Calculated properties

[HSE06 hybrid DFT] Mg-Mn compound Mg13Mn (space group C2/m, No. 12), (110) surface, 14.2 Å thick (remark: not the ground state): magnetic moment = 0.3 μ_B/atom
[HSE06 hybrid DFT] tantalum niobium vanadium nitride (Ta2NbVN4) (space group P-6m2, No. 187), (11-20) surface, 7.2 Å thick (remark: doubtful): magnetic moment = 0.1 μ_B/atom
[r²SCAN+rVV10] V-Cr-Pt compound VCr2Pt8 (space group Immm, No. 71), (001) surface, 11.5 Å thick: magnetic moment = 0.6 μ_B/atom
[r2SCAN meta-GGA] Co-Ni compound CoNi3 (space group Imm2, No. 44), (100) surface, 3.7 Å thick: magnetic moment = 1.2 μ_B/atom
[TM] NdSeF (space group P4/nmm), (100) surface, 4.0 Å film: magnetic moment = 1.0 μ_B/atom
[DFT (PBEsol)] nickel copper fluoride (NiCuF6) (space group R-3, No. 148), (11-20) surface, 12.2 Å thick: magnetic moment = 0.2 μ_B/atom
[r2SCAN meta-GGA] Ta2Fe3Ga (space group P63/mmc), (10-10) surface, 12.5 Å film: magnetic moment = 1.0 μ_B/atom
[r2SCAN meta-GGA] Fe-Ni compound Fe4Ni (space group R-3m, No. 166), (10-11) surface, 8.4 Å thick: magnetic moment = 2.5 μ_B/atom
[r²SCAN+rVV10] Pt-Ni compound PtNi3 (space group I4/mmm, No. 139), (100) surface, 5.4 Å thick: magnetic moment = 0.7 μ_B/atom
[HSE06 hybrid DFT] VTaO4 (space group P21/c): magnetic moment = 0.3 μ_B/atom
[DFT (PBEsol)] nickel gallium oxide (NiGaO3) (space group R-3, No. 148), (001) surface, 8.8 Å thick: magnetic moment = 0.2 μ_B/atom
[PBEsol+U] double perovskite Ba2NiMoO6: magnetic moment = 0.2 μ_B/atom